First-principles data

* Ti substituting for Ni at the Σ3 (112)[1-10] symmetric tilt grain boundary in CsCl-type NiAl, one solute atom per 0.80 nm²: DFT-r2SCAN (remark: not checked against measurements) minimum segregation energy over all sites, relative to a substitutional site in bulk NiAl (negative if bound) -0.67 eV